1. SrMgRh₄ in No. 216: DFT-LDA ν (Hill average) 0.374
2. In2Te3 in R-3c, (10-11) surface, 12.2 Å film: HSEsol theoretical band gap E_g 0.86 eV [experimental value: bulk In2Te3 (sphalerite, high-temperature, F-43m): band gap 1.0 eV (298 K, approximate)]
3. TaIr2Co in Ama2: MGGAC theoretical band gap E_g 0.00 eV
4. Zr₃Au(110) in No. 123, 9.0 Å film: r2SCAN meta-GGA work function 3.85 eV
5. Ga₄Al₂PBi₂Sb₃ in No. 1: DFT (PBEsol) cell volume per atom 28.0 Å³/atom
6. TaMo₃S₆Se₂ in No. 187, P_S defect (site 3 of 3), 1 in 18: DFT-LDA (remark: doubtful: it includes the strain energy of another functional's geometry) substitutional energy 1.72 eV
7. BaEu₃Ti₄O₁₀ in No. 139: DFT (PBEsol) ΔH_f -3.00 eV/atom
8. Zr₃S₂Se₄ in No. 12, 2D sheet, 1 layer: rVV10 cleavage energy 0.38 J/m2
9. Ge4C in C2/m: PET-OMat-S (machine-learned potential) ΔH_f 0.37 eV/atom
10. Cu₂AlGaSe₂Te₂ in No. 5: SCAN (remark: doubtful: it includes the strain energy of another functional's geometry) ΔH_f -0.45 eV/atom
11. La8Sb5Te in I-4, neutral La vacancy (site 1 of 2), 28-atom cell, from the pure elements: vdW-DF3-opt2 (remark: doubtful: it includes the strain energy of another functional's geometry) formation energy 1.80 eV
12. Sr₂SnRuO₆ in No. 12: SevenNet-l3i5 (machine-learned potential) cell volume per atom 13.3 Å³/atom
13. IrGe(110) in No. 62, 6.0 Å film: HSE06 hybrid DFT work function 4.72 eV
14. NiBi₄ in No. 125: PBEsol+DMFT maximum PM-phase persistent d-shell moment 0.045 μB, largest instantaneous d-electron local moment 0.981 μB, m*/m_band 1.104
15. HfZrTi2Se8 in C2/m, sheet, 1 layer: rVV10 N(E) within ~0.2 eV of E_F 0.185 states/eV per atom
16. PdHg(001) in No. 198, 13.0 Å film: PET-MAD-S 1.6 (machine-learned potential) surface formation energy 0.65 J/m2
17. CoNiCu₃, slab model of the (11-20) surface, about 7 Å thick, with Ru for the outermost Co: HSE06 hybrid DFT magnetic moment per atom 0.56 μB/atom
18. IrCo(001) in No. 141, 7.4 Å film: DFT (PBEsol) surface formation energy 3.40 J/m2
19. In₂Ga₂P₃As in No. 38, neutral Oᵢ defect, 32-atom cell: N12-SX theoretical width of the largest electronic gap close to E_F 1.715 eV, theoretical HOMO-LUMO gap 1.715 eV
20. Sn3Ge2SiN8 in Cm, neutral Si-on-Sn antisite (4-fold site), 28-atom cell: HSE12 theoretical width of the largest electronic gap close to E_F 2.226 eV, theoretical HOMO-LUMO gap 2.226 eV
21. Sc₂Te₃ (scandium sesquitelluride) in No. 148: EV93 directionally averaged hole effective mass (harmonic mean) 0.216 m_0
22. Y₃Pt₂AgIn₃ in No. 189: DFT (PBEsol) ΔH_f -0.87 eV/atom
23. BaAuZn₂Ge in No. 107, Ag_Au defect, 1 in 5: PET-MAD-S 1.6 (machine-learned potential) substitutional energy 0.84 eV
24. CaZnO₂(001) in No. 62, 16.0 Å film: TM (remark: doubtful: it includes the strain energy of another functional's geometry) surface formation energy 1.55 J/m2
25. Sn4S3Se3Te2 in Pm: rVV10 N(E) within ~0.4 eV of E_F 0.310 states/eV per atom
26. Ta₂NbWC₃ in No. 160: HSE06 hybrid DFT N(E) within ~0.4 eV of E_F 0.295 states/eV per atom
27. FrLiPo in P4/nmm, neutral H interstitial, 24-atom cell, from the pure elements: HSE06 hybrid DFT (remark: doubtful: it includes the strain energy of another functional's geometry) formation energy 2.18 eV
28. inverse Heusler Mn₂CoGe(110), 8.0 Å film: vdW-DF-cx (remark: doubtful: the run may have ended in a false, metastable or unconverged electronic or spin state) magnetic moment per atom 1.15 μB/atom
29. CsAgTeS₃ in No. 14: TASK theoretical width of the largest electronic gap close to E_F 2.581 eV, theoretical HOMO-LUMO gap 2.581 eV [experimental value: CsAgTeS3 (β-KAgTeS3 type): band gap 2.4 eV]
30. AuCu₄ in No. 12, neutral Au_Cu defect, 30-atom cell, Au-rich: vdW-DF-cx (remark: doubtful: it includes the strain energy of another functional's geometry) formation energy 0.17 eV
31. SrZn₃Ga in No. 107: r2SCAN meta-GGA N(E) within ~0.4 eV of E_F 0.413 states/eV per atom
32. La2Fe2In in P4/mbm, Sn substituting for In, 1 in 6: PBEsol+DMFT maximum PM-phase persistent d-shell moment 1.961 μB, largest instantaneous d-electron local moment 2.431 μB